Q: What does r2SCAN+rVV10 give for Pr₂CeRb₃Se₆ (C2/m, No. 12)?
A: The local magnetic moment on Ce excluding the Pr 4f moments is 1.01 μ_B.